First-principles data

r²SCAN run on NaMnVF6 (space group P42nm), +0.5% biaxial strain parallel to (001) (remark: doubtful: the run may have ended in a false, metastable or unconverged electronic or spin state) finished: DOS within ~0.4 eV of EF = 0.361 states/eV per atom, DOS spin polarization near EF = 100 %
r²SCAN+rVV10 run on Nb2WMoS8 (space group Pmm2) finished: DOS within ~0.4 eV of EF = 0.354 states/eV per atom
GGA-PBE run on MnO (space group I-4m2), with the lattice vectors of CoO (remark: doubtful) finished: DOS within ~0.4 eV of EF = 0.076 states/eV per atom
WC run on HfZrTiN3 (space group P3m1), -1.6% biaxial strain parallel to (0001) finished: DOS within ~0.4 eV of EF = 0.345 states/eV per atom
optB88-vdW run on Hf5S6Se2Te2 (space group Cm), ε_[100] = +2%, uniaxial (remark: doubtful) finished: DOS within ~0.4 eV of EF = 0.118 states/eV per atom
GGA-PBE run on Li2Fe3TeO8 (space group P63mc), +2.25% biaxial strain parallel to (0001) (remark: doubtful) finished: DOS within ~0.4 eV of EF = 0.477 states/eV per atom
GGA-PBE run on HfLiGa (space group P-6m2) finished: DOS within ~0.4 eV of EF = 0.586 states/eV per atom
optB88-vdW run on Ta2NbC3 (space group P-6m2) finished: DOS within ~0.4 eV of EF = 0.445 states/eV per atom